* Ba8GaGe2 (C2/m): r²SCAN volume per atom 43 Å3/atom
* La4PNTe2 (P2/m, No. 10): r2SCAN+rVV10 N 2p electron count per atom (filled states) 4.0, band center ε_2p − EF of occupied N states -2.59 eV, Te 5s electron count per atom (filled states) 1.6, band center ε_5s − EF of occupied Te states -11.49 eV, Te 5p electron count per atom (filled states) 4.4, band center ε_5p − EF of occupied Te states -3.18 eV
* MgBeTe2 (I-42d, No. 122): r²SCAN r2SCAN-calculated gap in the absence of spin-orbit effects 2.54 eV
* HfZn3Ga3 (R-3m, No. 166): r²SCAN calculated band gap with SOC 0.00 eV
* G-phase Nb6Co16Ge7: r²SCAN formation energy from the elements -0.2 eV per atom
* FrYZnSe3 (Cmcm, No. 63): r2SCAN+rVV10 Zn–Se nearest-neighbor distance 2.43 angstrom, Y–Se nearest-neighbor distance 2.86 angstrom, Fr–Se nearest-neighbor distance 3.68 angstrom
* HoMg2Cu9 (P6_3/mmc, No. 194): r²SCAN shear modulus 47.3 GPa, Young's modulus E 125 GPa, Poisson's ratio (μ) 0.32, crystal density 7.68 g/cm3, bulk modulus of elasticity 114 GPa, universal anisotropy index A^U 0.05
* Ba4B11O20F (Cmc21): r²SCAN electron effective mass m* 0.71 m_e
* Cs2PbCrBr6 (I4/mmm, No. 139): r2SCAN+U+rVV10 net spin moment 0.0 μB/atom
* FeSn (C2/m, No. 12): r²SCAN Fe–Sn nearest-neighbor distance 2.60 angstrom, closest Fe–Fe contact distance 2.65 angstrom
* Sc2Co3Ga9 (C2/c, No. 15): r²SCAN 3d-projected local density of states at the Fermi level per eV per scandium atom 0.62, 3d-projected local density of states at the Fermi level per eV per cobalt atom 0.72, 4s-projected local density of states at the Fermi level per eV per gallium atom 0.028, 4p-projected local density of states at the Fermi level per eV per gallium atom 0.18
* NaLiCu2Cl4 (I-42m, No. 121): r²SCAN volume per atom 21 Å3/atom
* Sc6Mg2O (Fm-3m, No. 225): r²SCAN μ0M 0.068 T, spin polarization at the Fermi level 22 %
* ZrVTe4 (P2/m, No. 10): r2SCAN+rVV10 abs(m_spin) on V (SOC) 1.80 Bohr magnetons, spin contribution to the total magnetic moment with SOC 1.55 μB per formula unit
* SnN2Te2 (C2/m, No. 12): r2SCAN+rVV10 formation energy from the elements -0.1 eV per atom
* LaYAg2Sb4 (P4mm, No. 99): r2SCAN+rVV10 shear modulus 35.8 GPa, Young's modulus E 92.0 GPa, Poisson's ratio (μ) 0.29, crystal density 7.63 g/cm3, bulk modulus of elasticity 69.8 GPa, universal anisotropy index A^U 0.39